Computed values

Q: What does r²SCAN+rVV10 give for the (010) surface of LiRh4In5 in C2/m?
A: The surface energy is 1.4 J/m².

Q: What does r2SCAN give for the (11-20) surface of HoScRe3Os in P63mc?
A: The work function is 4.0 eV.

Task: estimate the r2SCAN result for the (201) surface of BeGa2O4 in No. 62.
Answer: surface energy 1.6 J/m²

Q: What does r²SCAN with independent particles and G0W0's gap, at long wavelengths give for β-ZnB4O7 (gap: G0W0, wavelength: 193, thickness: 500)?
A: The long-wave refractive index by independent particles is 1.68 and the long-wave birefringence by independent particles is 0.021.

Q: What does r2SCAN give for the (110) surface of LaW4B4 in No. 86?
A: The work function is 2.7 eV.

Task: estimate the r2SCAN result for a neutral Co vacancy in Y2CoOs3Si4 in P42/nnm.
Answer: change of the net moment by a vacancy 0.00 μB

Task: estimate the r2SCAN result for the (111) surface of A15 Nb3Sb.
Answer: work function 3.8 eV

Task: estimate the r2SCAN result for MnFeAl12 in No. 38.
Answer: density 3.47 g/cm³, energy above competing phases 8 meV/atom, cohesive energy 3.77 eV/atom and states at Fermi level 0.24 per eV per atom

Q: What does HSE06 give for TiSn2O6 in No. 136?
A: The theoretical least direct gap is 3.54 eV and the theoretical band gap with spin-orbit coupling is 3.54 eV.

Task: estimate the RPBE result for the (001) surface of monoclinic Nb12O29.
Answer: adsorption energy of H by RPBE 0.54 eV

Q: What does r²SCAN+rVV10 give for InGaSb2 in No. 33?
A: The energy of formation is -0.2 eV per atom.

Task: estimate the r2SCAN result for CaRhO3 in No. 62.
Answer: bulk modulus 157 GPa